With DFT (PBE), we obtain for a 2D slab of BiAsS₃ an ionization energy of 6.2 eV.
With PET-OMAD-S (machine-learned potential), we obtain for Zn₂Pb₂Se₃Te (space group Pm) a mean atomic volume of 28 Å^3/atom.
Calculations on Ir3CdN (space group Pm-3m) with DFT (PBE) yield a formation enthalpy of 0.5 eV atom⁻¹.
With r2SCAN meta-GGA, we obtain for K2SnGeBr6 (space group Pm) a mean atomic volume of 35 Å^3/atom.